Calculated properties

Crystal & Symmetry & System & Method & Remark & Result \\
\hline
Cs2ClBr & P4/mmm & +1.5% biaxial strain in the (001) plane & MACE-MPA-0 (machine-learned potential) & - & total energy per atom referenced to zero strain 1.874 meV atom⁻¹; ⟨σ∥⟩ (tension positive) 0.491 GPa \\
zinc-blende indium(III) nitride & - & +3% biaxial (111) strain at constant perpendicular cell length & PET-MAD-S 1.6 (machine-learned potential) & - & total energy per atom referenced to zero strain 27.54 meV atom⁻¹; ⟨σ∥⟩ (tension positive) 8.754 GPa \\
rock-salt lead(II) telluride & Fm-3m & uniaxial strain ε = +1.5% along [111] & CHGNet 0.3.0 (machine-learned potential) & - & total energy per atom referenced to zero strain 0.318 meV atom⁻¹; uniaxial stress σ (positive in tension) 0.192 GPa \\
ScTaS2 & P-3m1 & +3% isotropic strain within the (11-20) plane & SevenNet-l3i5 (machine-learned potential) & - & total energy per atom referenced to zero strain 21.87 meV atom⁻¹; ⟨σ∥⟩ (tension positive) 6.875 GPa \\
zinc telluride (ZnTe) & P6422 & +2.25% isotropic strain within the (0001) plane & r2SCAN meta-GGA & - & total energy per atom referenced to zero strain 6.476 meV atom⁻¹; ⟨σ∥⟩ (tension positive) 1.958 GPa \\
K2ClBr & R-3m & uniaxial strain ε = -1.5% along [11-20] & DFT (PBE) & - & total energy per atom referenced to zero strain 0.643 meV atom⁻¹; uniaxial stress σ (positive in tension) -0.272 GPa \\
Pb3Sn3S5Se & Cm & -4.5% isotropic strain within the (001) plane & PET-OMat-S (machine-learned potential) & doubtful: the cells may differ in a second way, such as a distortion that only some of them made, so their differences needn't come from the stated change & total energy per atom referenced to zero strain 22.12 meV atom⁻¹ \\
lead tetrafluorostannate (PbSnF4) & C2221 & -1% isotropic strain within the (010) plane & PET-OMAD-S (machine-learned potential) & - & total energy per atom referenced to zero strain 1.005 meV atom⁻¹; ⟨σ∥⟩ (tension positive) -0.934 GPa \\
HfTi3O8 & C2/m & +2.4% isotropic strain within the (001) plane & DFT (PBEsol) & - & total energy per atom referenced to zero strain 12.30 meV atom⁻¹; ⟨σ∥⟩ (tension positive) 7.683 GPa \\
InGa3N4 & Cm & +1.5% biaxial strain in the (100) plane & GFN1-xTB (tight binding) & - & total energy per atom referenced to zero strain 3.553 meV atom⁻¹; ⟨σ∥⟩ (tension positive) 2.660 GPa \\
Au2CuInSn4 & P2/m & uniaxial strain ε = +0.75% along [100] & MACE-MPA-0 (machine-learned potential) & - & total energy per atom referenced to zero strain 0.226 meV atom⁻¹; uniaxial stress σ (positive in tension) 0.392 GPa \\
Pd3As & I-4 & +2% biaxial strain in the (001) plane, other dimensions held & PET-MAD-S 1.6 (machine-learned potential) & - & total energy per atom referenced to zero strain 10.79 meV atom⁻¹; ⟨σ∥⟩ (tension positive) 5.341 GPa \\
ScBiSb2Te6 & - & free-standing 2D crystal, biaxially strained in plane by +0.5% & CHGNet 0.3.0 (machine-learned potential) & - & total energy per atom referenced to zero strain 0.109 meV atom⁻¹; average in-plane stress σ2D (+ tensile, − compressive) 0.111 N/m \\
Ag9InSn2 & P-6m2 & -2.4% isotropic strain within the (11-20) plane & PET-OMat-S (machine-learned potential) & - & total energy per atom referenced to zero strain 4.169 meV atom⁻¹; ⟨σ∥⟩ (tension positive) -1.192 GPa \\
ZrTi7N8 & C2/m & -0.5% biaxial strain in the (001) plane & GFN1-xTB (tight binding) & - & total energy per atom referenced to zero strain 0.348 meV atom⁻¹; ⟨σ∥⟩ (tension positive) -2.046 GPa \\
bismuth(III) oxide (Bi2O3) & Fd-3m & +1% biaxial (111) strain at constant perpendicular cell length & r²SCAN+D3(BJ) & - & total energy per atom referenced to zero strain 0.590 meV atom⁻¹; ⟨σ∥⟩ (tension positive) 0.886 GPa \\